Simulation summary

PET-OMat-S (machine-learned potential) gives the (10-10) surface of MgS in P63mc (7.0 Å film) a surface energy of 0.57 J/m2. rSCAN predicts that the (11-20) surface of wurtzite AlSb in P63mc (13.0 Å film) has a surface energy of 0.58 J/m2. DFT (PBEsol) predicts that the (001) facet of MgTiO3 in C2/m (6.4 Å film) has a surface energy of 0.57 J/m2. PET-OMAD-S (machine-learned potential) gives the (11-20) facet of ordered Ga0.5Al0.5N in R-3m (5.8 Å film) a surface energy of 2.35 J/m2. DFT (PBEsol) predicts that the (10-10) surface of MgZnSe2 in R-3m (5.5 Å film) has a surface energy of 0.45 J/m2. MEAM (force field) gives the (111) facet of VPt3 in Pm-3m (9.0 Å film) a surface energy of 2.06 J/m2. DFT (PBEsol) predicts that the (100) surface of SrCu2Sb2 in P4/nmm (6.8 Å film) has a surface energy of 0.69 J/m2. rSCAN predicts that the (001) facet of B1 ScP (5.3 Å film) (remark: doubtful: it includes the strain energy of another functional's geometry) has a surface energy of 0.79 J/m2. DFT (PBE) gives the (001) surface of NbIrGe in Pnma (3.7 Å film) a surface energy of 1.91 J/m2. PET-MAD-S 1.6 (machine-learned potential) gives the (0001) facet of low quartz (SiO2) (5.5 Å film) a surface energy of 2.55 J/m2. In experiments on SiO2 (quartz, P3121), the mean surface energy is 0.78 J/m² (powder). PET-OMat-S (machine-learned potential) gives the (10-10) facet of hexagonal NiSb (6.9 Å film) a surface energy of 0.84 J/m2. DFT (PBE) gives the (0001) facet of α-quartz BeF2 in P3121 (7.0 Å film) a surface energy of 0.77 J/m2. r²SCAN+rVV10 gives the (001) facet of ZrRuP in Pnma (14.6 Å film) a surface energy of 2.74 J/m2. PBE+D3(BJ) gives the (010) surface of AlGaAs2 in Cm (9.9 Å film) (remark: doubtful: it includes the strain energy of another functional's geometry) a surface energy of 0.83 J/m2. PET-OMat-S (machine-learned potential) predicts that the (001) surface of rock-salt AgCl in Fm-3m (11.2 Å film) has a surface energy of 0.11 J/m2. DFT (PBEsol) predicts that the (110) facet of NaLaS2 in I41/amd (4.1 Å film) has a surface energy of 0.69 J/m2. DFT (LDA) gives the (010) facet of ordered Al0.5In0.25Ga0.25Te0.75Se0.25 in Immm (8.8 Å film) (remark: doubtful: it includes the strain energy of another functional's geometry) a surface energy of 0.42 J/m2. PW91 gives the (001) facet of rock-salt TiC in Fm-3m (4.3 Å film) (remark: doubtful: it includes the strain energy of another functional's geometry) a surface energy of 1.74 J/m2. When TiC (Fm-3m) is measured, the mean surface energy is 1.19 J/m² (face). DFT (LDA) predicts that the (110) facet of TiMo4 in I4/m (5.0 Å film) (remark: doubtful: it includes the strain energy of another functional's geometry) has a surface energy of 3.73 J/m2. DFT (PBE) predicts that the (010) facet of PdNiGe in Amm2 (5.5 Å film) has a surface energy of 1.50 J/m2. PET-MAD-S 1.6 (machine-learned potential) gives the (111) facet of fluorite-type BaCl2 (17.1 Å film) a surface energy of 0.23 J/m2. DFT (PBE) predicts that the (001) surface of Na3PS4 in I-43m (17.3 Å film) (remark: doubtful: it includes the strain energy of another functional's geometry) has a surface energy of 0.23 J/m2. SevenNet-0 (machine-learned potential) predicts that the (11-20) surface of MgScGaO4 in R3m (4.9 Å film) has a surface energy of 1.26 J/m2. DFT (LDA) predicts that the (110) facet of TiTaC2 in P4/mmm (4.4 Å film) (remark: doubtful: it includes the strain energy of another functional's geometry) has a surface energy of 2.24 J/m2.